Calculated properties

We ran r2SCAN+rVV10 on lone strontium adatom on suspended monolayer 1H-MoSe2 with one Mo vacancy and its entire first Se coordination shell of six atoms also vacant (remark: not checked against measurements; the empty opening is metastable; leaving the opening costs more) and found that its barrier to pass through the sheet from where it lands is 0.54 eV. We ran r2SCAN+rVV10 on one Sr atom on unsupported monolayer 1H-MoS2 with a 21.8° tilt boundary of pentagon-heptagon pairs, S-S bonded (remark: not checked against measurements) and found that its barrier to pass through the sheet from where it lands is 4.75 eV. When one Pb atom on a free-standing h-BN sheet, one layer thick, with a 21.8° grain boundary built from 5-7 dislocation cores with N-N bonds is calculated with r2SCAN+rVV10 (remark: not checked against measurements), the barrier to pass through the sheet from where it lands (from above) is 5.27 eV and the barrier to pass through the sheet from where it lands (from below) is 5.27 eV. We ran RPBE on r2SCAN+rVV10 geometries on one Re adatom on defective free-standing monolayer 1T-PtSe2 (one Pt vacancy) (remark: not checked against measurements; the top is a crossing of two electronic states; a trap on the path costs more to leave; from below, a trap on the path costs more to leave; this method shows no barrier at that structure) and found that its barrier to pass through the sheet from where it lands (from above) is -0.01 eV. We ran HSE06+rVV10 on r2SCAN+rVV10 geometries on lone scandium adatom on suspended monolayer 1H-MoSe2 with one oxygen dopant replacing an Se atom of the upper face (remark: not checked against measurements; a trap on the path costs more to leave; from below, a trap on the path costs more to leave) and found that its barrier to pass through the sheet from where it lands (from above) is 2.34 eV and its barrier to pass through the sheet from where it lands (from below) is 0.85 eV. When one K adatom on defective free-standing monolayer 1T-PtSe2 (one Pt vacancy) is calculated with RPBE on r2SCAN+rVV10 geometries (remark: not checked against measurements), the barrier to pass through the sheet from where it lands (from above) is 1.11 eV and the barrier to pass through the sheet from where it lands (from below) is 1.25 eV. When single Co atom on freestanding 1H-phase MoSe2 monolayer with both Se atoms removed from each of two neighbouring columns is calculated with RPBE on r2SCAN+rVV10 geometries (remark: not checked against measurements; the path didn't fully converge; assumes that the spin changes freely; leaving the opening costs more), the barrier to pass through the sheet from where it lands is 0.95 eV and the barrier to pass through the sheet from its deepest site is 1.07 eV. When single Cd atom on free-standing ML 1T-HfS2 with a top-bottom S vacancy pair at the shortest possible separation is calculated with rev-vdW-DF2 on r2SCAN+rVV10 geometries (remark: not checked against measurements), the barrier to pass through the sheet from where it lands is 1.85 eV.